Computed values

acetic acid adsorbed on bare monoclinic HfO2(001), coverage 0.95 × 10¹⁴ cm⁻², molecular state
functional: r²SCAN+rVV10
remark: the surface is metastable, as it has a lower form; at best metastable, as a reacted form is lower in r2SCAN+rVV10; a bond of the surface opens
surface preparation energy (distortion to the adsorption geometry): 1.49 eV
adsorbate deformation energy: 2.65 eV
adsorbate-surface interaction energy E_int at the adsorbed geometry: -7.06 eV
nonlocal correlation contribution to the adsorption energy (dispersion): -0.38 eV

SiMe3F adsorbed on hydroxylated anatase TiO2(001), with 4.7 terminal OH per nm², coverage 0.78 per nm², intact
functional: r²SCAN+rVV10
remark: the real surface's reconstruction is left out
surface preparation energy (distortion to the adsorption geometry): 0.02 eV
adsorbate deformation energy: 0.04 eV
adsorbate-surface interaction energy E_int at the adsorbed geometry: -0.66 eV
nonlocal correlation contribution to the adsorption energy (dispersion): -0.28 eV

SiMe3F adsorbed on bare Cu(111), coverage 1.14 × 10¹⁴ cm⁻², molecular state
functional: r²SCAN+rVV10
surface preparation energy (distortion to the adsorption geometry): 0.01 eV
adsorbate deformation energy: 0.02 eV
adsorbate-surface interaction energy E_int at the adsorbed geometry: -0.51 eV
nonlocal correlation contribution to the adsorption energy (dispersion): -0.34 eV

H2S adsorbed on β-Si3N4(0001) with 6.0 Cl and 6.0 NH per nm², coverage 0.67 per nm², intact
functional: r²SCAN+rVV10
surface preparation energy (distortion to the adsorption geometry): 0.00 eV
adsorbate deformation energy: 0.00 eV
adsorbate-surface interaction energy E_int at the adsorbed geometry: -0.16 eV
nonlocal correlation contribution to the adsorption energy (dispersion): -0.09 eV
ΔE_ZPE on adsorption: 0.03 eV
maximum adsorbate vibrational wavenumber (harmonic approximation): 2706 cm^-1

hexafluoroacetylacetone (enol) adsorbed on bare α-MoO3(010), coverage 0.77 × 10¹⁴ cm⁻², molecular state
functional: r²SCAN+rVV10
surface preparation energy (distortion to the adsorption geometry): 0.02 eV
adsorbate deformation energy: 0.01 eV
adsorbate-surface interaction energy E_int at the adsorbed geometry: -0.49 eV
nonlocal correlation contribution to the adsorption energy (dispersion): -0.37 eV

SiH3N(CH3)2/W(110) (clean surface), coverage 0.88 × 10¹⁴ cm⁻², molecular state
functional: r²SCAN+rVV10
surface preparation energy (distortion to the adsorption geometry): 0.21 eV
adsorbate deformation energy: 2.23 eV
adsorbate-surface interaction energy E_int at the adsorbed geometry: -6.18 eV
nonlocal correlation contribution to the adsorption energy (dispersion): -0.59 eV

Cr(CO)6 on hydroxylated α-cristobalite SiO2(101) with 4.9 Q3 silanols per nm², coverage 0.61 × 10¹⁴ cm⁻², molecular state
functional: r²SCAN+rVV10
surface preparation energy (distortion to the adsorption geometry): 0.02 eV
adsorbate deformation energy: 0.01 eV
adsorbate-surface interaction energy E_int at the adsorbed geometry: -0.58 eV
nonlocal correlation contribution to the adsorption energy (dispersion): -0.35 eV

N2H4 adsorbate on a fluorinated α-Al2O3(0001) slab, 15.3 bridging F atoms/nm², coverage 0.73 × 10¹⁴ cm⁻², molecular state
functional: r²SCAN+rVV10
surface preparation energy (distortion to the adsorption geometry): 0.06 eV
adsorbate deformation energy: 0.00 eV
adsorbate-surface interaction energy E_int at the adsorbed geometry: -0.34 eV
nonlocal correlation contribution to the adsorption energy (dispersion): -0.14 eV
ΔE_ZPE on adsorption: 0.04 eV
maximum adsorbate vibrational wavenumber (harmonic approximation): 3547 cm^-1

Si(nPr)(OMe)3 adsorbed on Ru(0001), with a quarter layer of O in hcp hollows (2×2), coverage 0.57 × 10¹⁴ cm⁻², molecular state
functional: r²SCAN+rVV10
surface preparation energy (distortion to the adsorption geometry): 0.15 eV
adsorbate deformation energy: 0.27 eV
adsorbate-surface interaction energy E_int at the adsorbed geometry: -2.09 eV
nonlocal correlation contribution to the adsorption energy (dispersion): -0.94 eV

CF3COOH/Ge(100)-p(2×2), clean surface with buckled dimers, coverage 0.78 × 10¹⁴ cm⁻², molecular state
functional: r²SCAN+rVV10
surface preparation energy (distortion to the adsorption geometry): 0.50 eV
adsorbate deformation energy: 2.66 eV
adsorbate-surface interaction energy E_int at the adsorbed geometry: -4.12 eV
nonlocal correlation contribution to the adsorption energy (dispersion): -0.29 eV

InCl3 adsorbed on a bare NiAl(110) slab, coverage 1.08 × 10¹⁴ cm⁻², molecular state
functional: r²SCAN+rVV10
surface preparation energy (distortion to the adsorption geometry): 0.24 eV
adsorbate deformation energy: 1.98 eV
adsorbate-surface interaction energy E_int at the adsorbed geometry: -4.80 eV
nonlocal correlation contribution to the adsorption energy (dispersion): -0.45 eV
ΔE_ZPE on adsorption: 0.01 eV
maximum adsorbate vibrational wavenumber (harmonic approximation): 373 cm^-1

Hf(NEtMe)4 adsorbed on 4H-SiC(0001), with one OH on each top Si atom, coverage 0.56 × 10¹⁴ cm⁻², molecular state
functional: r²SCAN+rVV10
remark: an idealized termination
surface preparation energy (distortion to the adsorption geometry): 0.04 eV
adsorbate deformation energy: 0.25 eV
adsorbate-surface interaction energy E_int at the adsorbed geometry: -1.05 eV
nonlocal correlation contribution to the adsorption energy (dispersion): -0.73 eV

N2 adsorbed on bare NiSi(010), in the setting Pnma, whose b is the shortest axis, coverage 0.89 per nm², intact
functional: r²SCAN+rVV10
remark: the thin slab distorts; the surface is metastable, as it has a lower form
surface preparation energy (distortion to the adsorption geometry): 0.16 eV
adsorbate deformation energy: 0.01 eV
adsorbate-surface interaction energy E_int at the adsorbed geometry: -0.72 eV
nonlocal correlation contribution to the adsorption energy (dispersion): -0.12 eV
ΔE_ZPE on adsorption: 0.05 eV
maximum adsorbate vibrational wavenumber (harmonic approximation): 2277 cm^-1

adsorbed Mo(CO)6 on a-Si2N2O with coverages of 1.7 nm⁻² NH2, 3.4 nm⁻² OH and 3.4 nm⁻² NH, coverage 0.85 × 10¹⁴ cm⁻², molecular state
functional: r²SCAN+rVV10
remark: one small patch, and a learned potential made the glass; the surface is metastable, as it has a lower form
surface preparation energy (distortion to the adsorption geometry): 0.04 eV
adsorbate deformation energy: 0.01 eV
adsorbate-surface interaction energy E_int at the adsorbed geometry: -0.67 eV
nonlocal correlation contribution to the adsorption energy (dispersion): -0.45 eV

MeOH adsorbed on amorphous InGaZnO4 with 6.9 OH per nm², coverage 0.86 × 10¹⁴ cm⁻², molecular state
functional: r²SCAN+rVV10
remark: one small patch, and a learned potential made the glass; the surface is metastable, as it has a lower form; at best metastable, as a reacted form is lower in r2SCAN+rVV10
surface preparation energy (distortion to the adsorption geometry): 0.33 eV
adsorbate deformation energy: 0.04 eV
adsorbate-surface interaction energy E_int at the adsorbed geometry: -1.40 eV
nonlocal correlation contribution to the adsorption energy (dispersion): -0.23 eV
ΔE_ZPE on adsorption: 0.07 eV
maximum adsorbate vibrational wavenumber (harmonic approximation): 3144 cm^-1

AlMe2Cl adsorbed on AlN(10-10), with one OH on each top Al and one H on each top N, coverage 1.08 × 10¹⁴ cm⁻², molecular state
functional: r²SCAN+rVV10
remark: the surface is metastable, as it has a lower form
surface preparation energy (distortion to the adsorption geometry): 0.48 eV
adsorbate deformation energy: 0.43 eV
adsorbate-surface interaction energy E_int at the adsorbed geometry: -2.71 eV
nonlocal correlation contribution to the adsorption energy (dispersion): -0.34 eV

HI adsorbed on Ir(111), with a quarter layer of O in fcc hollows (2×2), coverage 0.98 per nm², intact
functional: r²SCAN+rVV10
remark: at best metastable, as a reacted form is lower in r2SCAN+rVV10
surface preparation energy (distortion to the adsorption geometry): 0.08 eV
adsorbate deformation energy: 0.01 eV
adsorbate-surface interaction energy E_int at the adsorbed geometry: -1.11 eV
nonlocal correlation contribution to the adsorption energy (dispersion): -0.34 eV
ΔE_ZPE on adsorption: 0.04 eV
maximum adsorbate vibrational wavenumber (harmonic approximation): 2133 cm^-1

H2O adsorbed on bare Pt(111), coverage 0.94 per nm², intact
functional: r²SCAN+rVV10
surface preparation energy (distortion to the adsorption geometry): 0.02 eV
adsorbate deformation energy: 0.00 eV
adsorbate-surface interaction energy E_int at the adsorbed geometry: -0.53 eV
nonlocal correlation contribution to the adsorption energy (dispersion): -0.15 eV
ΔE_ZPE on adsorption: 0.07 eV
maximum adsorbate vibrational wavenumber (harmonic approximation): 3773 cm^-1

HBr on the (0001) face of hydroxylated hexagonal La2O3 with 10.0 OH/nm², coverage 0.83 × 10¹⁴ cm⁻², molecular state
functional: r²SCAN+rVV10
remark: one of several forms of this termination; the surface is metastable, as it has a lower form; at best metastable, as a reacted form is lower in r2SCAN+rVV10
surface preparation energy (distortion to the adsorption geometry): 0.03 eV
adsorbate deformation energy: 0.00 eV
adsorbate-surface interaction energy E_int at the adsorbed geometry: -0.37 eV
nonlocal correlation contribution to the adsorption energy (dispersion): -0.18 eV
ΔE_ZPE on adsorption: 0.04 eV
maximum adsorbate vibrational wavenumber (harmonic approximation): 2560 cm^-1

AlMe2Cl adsorbed on fluorinated monoclinic ZrO2(001), with 7.5 bridging F per nm², coverage 0.93 × 10¹⁴ cm⁻², molecular state
functional: r²SCAN+rVV10
surface preparation energy (distortion to the adsorption geometry): 0.51 eV
adsorbate deformation energy: 0.64 eV
adsorbate-surface interaction energy E_int at the adsorbed geometry: -3.18 eV
nonlocal correlation contribution to the adsorption energy (dispersion): -0.39 eV

Si(nPr)Cl3 adsorbed on bare Co(0001), coverage 1.19 × 10¹⁴ cm⁻², molecular state
functional: r²SCAN+rVV10
remark: at best metastable, as a reacted form is lower in r2SCAN+rVV10
surface preparation energy (distortion to the adsorption geometry): 0.03 eV
adsorbate deformation energy: 0.03 eV
adsorbate-surface interaction energy E_int at the adsorbed geometry: -0.83 eV
nonlocal correlation contribution to the adsorption energy (dispersion): -0.60 eV

CoCp2 adsorbed on bare TiN(100), coverage 0.86 × 10¹⁴ cm⁻², molecular state
functional: r²SCAN+rVV10
surface preparation energy (distortion to the adsorption geometry): 0.11 eV
adsorbate deformation energy: 0.07 eV
adsorbate-surface interaction energy E_int at the adsorbed geometry: -1.14 eV
nonlocal correlation contribution to the adsorption energy (dispersion): -0.51 eV

SiH4 on the fully Si–OH terminated Si(111) surface, coverage 0.87 × 10¹⁴ cm⁻², molecular state
functional: r²SCAN+rVV10
remark: an idealized termination
surface preparation energy (distortion to the adsorption geometry): 0.01 eV
adsorbate deformation energy: 0.00 eV
adsorbate-surface interaction energy E_int at the adsorbed geometry: -0.21 eV
nonlocal correlation contribution to the adsorption energy (dispersion): -0.11 eV
ΔE_ZPE on adsorption: 0.04 eV
maximum adsorbate vibrational wavenumber (harmonic approximation): 2249 cm^-1

Si2Cl6 adsorbed on hydroxylated rutile SnO2(110), with 4.7 terminal OH and 4.7 bridging OH per nm², coverage 0.78 per nm², intact
functional: r²SCAN+rVV10
remark: at best metastable, as a reacted form is lower in r2SCAN+rVV10
surface preparation energy (distortion to the adsorption geometry): 0.04 eV
adsorbate deformation energy: 0.10 eV
adsorbate-surface interaction energy E_int at the adsorbed geometry: -0.77 eV
nonlocal correlation contribution to the adsorption energy (dispersion): -0.49 eV

OH adsorbed on GaN(0001) with NH2 on 3/4 of the top Ga atoms and NH3 on the remaining 1/4, coverage 0.95 × 10¹⁴ cm⁻², molecular state
functional: r²SCAN+rVV10
remark: the slab has an unscreened polarization field; at best metastable, as a reacted form is lower in r2SCAN+rVV10
surface preparation energy (distortion to the adsorption geometry): 0.22 eV
adsorbate deformation energy: 0.00 eV
adsorbate-surface interaction energy E_int at the adsorbed geometry: -0.84 eV
nonlocal correlation contribution to the adsorption energy (dispersion): -0.08 eV
ΔE_ZPE on adsorption: 0.09 eV
maximum adsorbate vibrational wavenumber (harmonic approximation): 3772 cm^-1

HfCp(NMe2)3 adsorbed on bare Cu2O(111), coverage 0.81 × 10¹⁴ cm⁻², molecular state
functional: r²SCAN+rVV10
remark: partly dissociated, with a bond stretched by over 18%; distant slab atoms move, so it may depend on the cell's size; the surface is metastable, as it has a lower form
surface preparation energy (distortion to the adsorption geometry): 1.01 eV
adsorbate deformation energy: 3.20 eV
adsorbate-surface interaction energy E_int at the adsorbed geometry: -7.54 eV
nonlocal correlation contribution to the adsorption energy (dispersion): -1.08 eV

acetylacetone (enol) adsorbed on bare Si0.5Ge0.5(100), with buckled dimers (p(2×2)), coverage 0.82 × 10¹⁴ cm⁻², molecular state
functional: r²SCAN+rVV10
remark: one random arrangement of the alloy
surface preparation energy (distortion to the adsorption geometry): 0.54 eV
adsorbate deformation energy: 3.03 eV
adsorbate-surface interaction energy E_int at the adsorbed geometry: -5.60 eV
nonlocal correlation contribution to the adsorption energy (dispersion): -0.39 eV

adsorbed C2H6 on a fluorinated wz-ZnO (10-10) surface carrying 11.9 F atoms per nm², coverage 0.75 × 10¹⁴ cm⁻², molecular state
functional: r²SCAN+rVV10
remark: the surface is metastable, as it has a lower form
surface preparation energy (distortion to the adsorption geometry): 0.01 eV
adsorbate deformation energy: 0.00 eV
adsorbate-surface interaction energy E_int at the adsorbed geometry: -0.31 eV
nonlocal correlation contribution to the adsorption energy (dispersion): -0.19 eV

AlCl3 adsorbed on a bare InP(110) slab, coverage 0.68 × 10¹⁴ cm⁻², molecular state
functional: r²SCAN+rVV10
surface preparation energy (distortion to the adsorption geometry): 0.41 eV
adsorbate deformation energy: 1.08 eV
adsorbate-surface interaction energy E_int at the adsorbed geometry: -3.88 eV
nonlocal correlation contribution to the adsorption energy (dispersion): -0.34 eV
ΔE_ZPE on adsorption: 0.02 eV
maximum adsorbate vibrational wavenumber (harmonic approximation): 538 cm^-1